First-principles data

When a neutral Fe vacancy in CsFeCl4 [Pnma] (24-atom cell) is calculated with DFT-PBEsol, the net spin moment of the cell is 16 μB and the largest spin moment on one atom is 3.677 μB.
We ran OFR2 on a platinum-for-iridium substitution (next to 12 Ir) in CrIr7 intermetallic [Fm-3m, #225] (1 in every 28 substituted) (remark: doubtful) and found that its net spin moment of the cell is 7.652 μB.
When Bi6O3GeS5 [Cm, #8] (distant dopant pair) is calculated with r²SCAN+rVV10 (remark: doubtful: the moment doesn't fit the electron count, so bands are partly filled on this k-mesh), the net spin moment of the cell is 1.38 μB and the largest spin moment on one atom is 0.634 μB.
When a neutral cobalt antisite on the magnesium site in MgCo intermetallic [Fd-3m, #227] (24-atom supercell) is calculated with DFT (LDA), the net spin moment of the cell is 14.92 μB and the largest spin moment on one atom is 1.508 μB.
When a neutral phosphorus-site vacancy in GaBPAs [R3m, #160] ((0001) biaxial strain ε = -1.2% (indexed on the ordered crystal's axes), 28 atoms per cell) is calculated with SCAN+rVV10, the net spin moment of the cell is 1 μB and the largest spin moment on one atom is 0.308 μB.
We ran DFT-r2SCAN on a tungsten-for-indium substitution in delafossite copper indium oxide [R-3m, #166] (1 in every 7 substituted) and found that its net spin moment of the cell is 2.927 μB and its largest spin moment on one atom is 2.121 μB.
We ran PBEsol+U on a neutral K vacancy in CsKNiC4N4 [C2/c] (44-atom cell) and found that its net spin moment of the cell is 1 μB and its largest spin moment on one atom is 0.508 μB.
We ran SCAN+rVV10 on a neutral N vacancy (next to 3 Al and 1 Sc) in ScAlN2 [R3m] (32-atom cell) (remark: doubtful: the moment doesn't fit the electron count, so bands are partly filled on this k-mesh) and found that its net spin moment of the cell is 0.624 μB and its largest spin moment on one atom is 0.103 μB.
When a cadmium-for-boron substitution in copper(I) tetracyanoborate [P-43m, #215] (1 in every 4 substituted) is calculated with DFT-PBEsol, the net spin moment of the cell is 1 μB and the largest spin moment on one atom is 0.189 μB.
We ran DFT-PBEsol on a neutral indium antisite on the phosphorus site (site 1 of 4) in ordered In0.25Al0.75P [R3m, #160] (32-atom supercell) (remark: doubtful) and found that its net spin moment of the cell is 0.203 μB and its largest spin moment on one atom is 0.022 μB.
When a neutral chlorine-site vacancy (1-fold site) in iodine monochloride [Cm, #8] (32-atom supercell) is calculated with DFT (LDA), the net spin moment of the cell is 1 μB and the largest spin moment on one atom is 0.328 μB.
We ran DFT-PBEsol on Ag substituting for Mg in ScGaMgO4 [R3m] (1 in 4) and found that its net spin moment of the cell is 0.999 μB and its largest spin moment on one atom is 0.393 μB.
When an antimony-for-silicon substitution in orthorhombic silicon disulfide (1 in every 12 substituted) is calculated with rVV10, the net spin moment of the cell is 1 μB and the largest spin moment on one atom is 0.205 μB.
When a niobium-for-zirconium substitution (next to 4 S and 2 Se) in ZrSSe [Pm, #6] (1 in every 8 substituted) is calculated with HSE06+D3(BJ) (remark: doubtful), the net spin moment of the cell is 1 μB and the largest spin moment on one atom is 0.497 μB.
We ran r²SCAN+D3(BJ) on a neutral native vanadium interstitial in niobium vanadium iodide (NbVI6) [P-31m, #162] (24-atom supercell) and found that its net spin moment of the cell is 7 μB and its largest spin moment on one atom is 2.776 μB.
We ran DFT-r2SCAN on a bromine-for-sulfur substitution (site 2 of 3) in orthorhombic copper zinc germanium sulfide (1 in every 16 substituted) and found that its net spin moment of the cell is 1 μB and its largest spin moment on one atom is 0.204 μB.
We ran DFT-r2SCAN on a bromine-for-tellurium substitution (site 4 of 4) in ordered In0.625Ga0.375Te0.5Se0.5 [Pm, #6] (1 in every 8 substituted) (remark: doubtful: the moment doesn't fit the electron count, so bands are partly filled on this k-mesh) and found that its net spin moment of the cell is 0.555 μB and its largest spin moment on one atom is 0.068 μB.
We ran DFT-PBEsol on a tantalum-for-zinc substitution in wurtzite-stannite copper zinc silicon sulfide (1 in every 4 substituted) and found that its net spin moment of the cell is 1 μB and its largest spin moment on one atom is 0.445 μB.
When a lutetium-for-hafnium substitution in HfZr2S4Se2 [P3m1, #156] (1 in every 4 substituted) is calculated with r²SCAN+D3(BJ) (remark: doubtful), the net spin moment of the cell is 0.332 μB and the largest spin moment on one atom is 0.028 μB.
When a neutral P interstitial in GaAl6PAs6 [R3m] (42-atom cell) is calculated with PBEsol+D3(BJ) (remark: doubtful: the moment doesn't fit the electron count, so bands are partly filled on this k-mesh), the net spin moment of the cell is 0.625 μB and the largest spin moment on one atom is 0.258 μB.
When a ruthenium-for-tin substitution in 1T-tin disulfide (1 in every 9 substituted) is calculated with r²SCAN+rVV10, the net spin moment of the cell is 2 μB and the largest spin moment on one atom is 1.201 μB.
When Br substituting for Se in HfPtS2Se2 [P-3m1] (1 in 8) is calculated with DFT-r2SCAN (remark: doubtful), the net spin moment of the cell is 0.993 μB.
We ran DFT-r2SCAN on a chromium-for-magnesium substitution (4-fold site) in magnesium orthosilicate [Cmc21, #36] (1 in every 12 substituted) and found that its net spin moment of the cell is 4 μB and its largest spin moment on one atom is 3.228 μB.
When a molybdenum-for-aluminum substitution in chalcopyrite silver aluminum sulfide (1 in every 10 substituted) is calculated with DFT (LDA), the net spin moment of the cell is 1 μB and the largest spin moment on one atom is 0.786 μB.